First-principles data

## ordered Mg0.5Cd0.5Se (space group P-4m2, No. 115), Eu_Cd
r2SCAN+rVV10 with HSE06 band edges results
unpaired electron number in the q = +1 state: 6
unpaired electron number in the q = 0 state: 7

## h-BN (space group P63/mmc), Co on B's site
r2SCAN+rVV10 with HSE06 band edges results
unpaired electron number in the q = +1 state: 1
unpaired electron number in the q = -1 state: 3
unpaired electron number in the q = -2 state: 2